Mo on Hf's site in HfB2 (P6/mmm) was studied in optB86b-vdW on r2SCAN geometries (remark: not checked against measurements; may not be converged with the cell's size), where its defect formation energy of dissolved Mo, chemical potentials fixed by bulk Mo and bulk Hf equals 2.40 eV.

A Ga atom (bonded to 4 O; 3.52 Å from the defect) at an O vacancy holding one H (charge +1; as H on metal; the missing O was bonded to 1 In and 2 Ga; nearest metals Ga at 1.9 Å, Ga at 2.5 Å, In at 2.6 Å, In at 2.9 Å and Ga at 3.6 Å) in amorphous In-Ga oxide (In:Ga = 2:1) was studied in LAK on r2SCAN geometries (remark: such values missed their lab check; a learned potential made the glass), where its ⁷¹Ga C_Q equals 16.2 MHz.

an extra Ir atom in amorphous SiOₓ with x = 1.5 (charge +3, Fermi level at mid-gap, mean over cells' lowest sites) was studied in r2SCAN+rVV10 on r2SCAN geometries (remark: not checked against measurements; the glass is a bond-switching model), where its solution energy referenced to bulk Ir equals 6.80 eV and its dissolution energy with respect to a free Ir atom equals -0.77 eV.

Within rev-vdW-DF2, the band of the C-H stretch of CH2 bonded to C and two Ru (the higher in wavenumber of 2 such; 2 modes per cell) at the reacting site after the step Et* → CH2=CH2* + H* (earlier: Et is adsorbed alone) on bare Ru(0001) (1.0 nm² cell) (remark: the product may have lower forms) is found to have a d_avg of the bonds involved in the stretching mode of 1.097 Å.

Within DD-PBE0 on HSE06 geometries, the oxygen interstitial paired with a phosphorus dopant on a carbon site in 4H-SiC (4H host, S = 1/2 center on the quasi-cubic carbon lattice site, net charge 0, near-C1 geometry) (remark: this charge is never the stable one; probably depends on the cell's size; sensitive to the k-mesh) is found to have a total spin-up minus spin-down population of the C atoms of 0.28 electrons, a total spin-up minus spin-down population of the O atoms of 0.02 electrons, a total spin-up minus spin-down population of the P atoms of 0.06 electrons and a total spin-up minus spin-down population of the Si atoms of 0.65 electrons.

Within HSE06 ΔSCF, a Ga atom (bonded to 5 O at 1.85 to 2.09 Å; 2.2 Å from the defect's centre; 3.2 Å into the amorphous InGaZnO4 from the interface) at interstitial H (charge +1; 1.0 Å into the amorphous InGaZnO4 from the interface) in a stack of amorphous HfO2 on amorphous InGaZnO4 (remark: atoms' shifts narrowly missed their lab check; one small model of the interface) is found to have a Ga 2p CLS vs. mean BE inside defect-free a-InGaZnO4 of 0.12 eV.

The etch step XeF2(g) → F (on 1 Pt) + XeF (on 1 Pt) (XeF2 breaking its Xe-F bond) on Pt (111) surface, no adsorbates (cell area 1.07 nm²) was studied in r2SCAN+rVV10 (remark: a structure isn't fully relaxed), where its TS Bader partial charge on the reacting Pt atom equals 0.19 e, its TS Bader partial charge on the reacting Xe atom equals 0.88 e and its TS Bader partial charge on the reacting F atom equals -0.60 e.

atomic Cl on the Mo/Si-terminated tetragonal MoSi2(110) surface (Cl areal density 1.9 nm⁻², minimum-energy site) was studied in rev-vdW-DF2, where its largest shift in a host atom's position equals 0.12 Å and its energy penalty for host lattice deformation equals 0.11 eV.